DFT results

GGA-PBE gives Ni2 Pd1 Pt1 Si4 (space group Pm) (-1% (100) biaxial strain) an average volume per atom of 13.5 Å³ per atom.

PBE+D2 predicts that Al4 S1 Se2 Te1 (space group P3m1) has an average volume per atom of 25.2 Å³ per atom.